compound & symmetry & method & result \\
\hline
ordered Cd$_{0.75}$Zn$_{0.25}$Te & I-42m, no. 121 & DFT (r2SCAN) & constant-volume temperature coefficient of the bandgap at 300 K -0.28 meV/K; electron-phonon zero-point renormalization of the band gap (fixed lattice) -34 meV; electron-phonon renormalization of the band gap at 300 K (fixed lattice) -101 meV \\
ZnCoON & P4/nmm & DFT (r2SCAN) & phonon cut-off frequency ν$_{max}$ 722 cm^-1; average phonon frequency 331 cm^-1; first-moment Debye temperature 635 K; maximum phonon gap 32 cm^-1; zero-point energy correction 61.6 meV per atom; c$_{V}$(298 K) 0.511 J/(g K) \\
CuIn$_{3}$P$_{2}$Te$_{2}$ & P-4m2, no. 115 & r2SCAN+rVV10 and r2SCAN & effective longitudinal optical phonon frequency 31 meV \\
CaPd$_{5}$As$_{2}$ & Immm, no. 71 & DFT (r2SCAN) & superconducting gap Δ 0.91 meV; superconducting gap spread 44 %; London penetration length 81 nm; coherence length ξ 38 nm; phonon-enhanced Sommerfeld coefficient 27 mJ/(K² mol of formula units); N_↑(E$_{F}$) + N_↓(E$_{F}$) 0.76 per eV per atom \\